According to DFT (PBEsol), orthorhombic Co3Ga2Ge2 (space group No. 71) has a V/N of 12.8 Å^3/atom.

According to rVV10, rhombohedral TiSHBr (space group No. 160) has a V/N of 16.1 Å^3/atom.

According to HSE06 hybrid DFT, tetragonal Ti2Ru3IrAl2 (space group No. 123) has a V/N of 13.7 Å^3/atom.

At the PET-MAD-S 1.6 (machine-learned potential) level, chalcopyrite CuBSe2 (space group No. 122) (+3% [110] uniaxial strain) shows a V/N of 17.1 Å^3/atom.